First-principles data

[DFT (r2SCAN)] ordered Ni3In0.5Al0.25Ga0.25 [I4/mmm] (remark: doubtful: it includes the strain energy of another functional's geometry): energy of mixing ΔE_mix (reference states: Ni6InGa and Ni6InAl, both in space group P4/mmm) = 0.967 meV atom⁻¹